Computed values

Compound	Space group	Case	Theory	Remark	Vacancy trapping energy of interstitial bromine neglecting zero-point energy (positive when trapping is favorable) [eV]	Energy released when the vacancy captures an interstitial Br atom (positive if exothermic, with r²SCAN zero-point correction) [eV]
Al3Ru2	#139	bound Br–vacancy pair, with the vacancy on the Al site,, most favorable of the nonequivalent Al sites, Br surrounded by 5 Ru and 5 Al atoms	PBEsol on rescaled r²SCAN geometries	not checked against measurements; the small cell strains the interstitial, raising its energy	6.13	6.13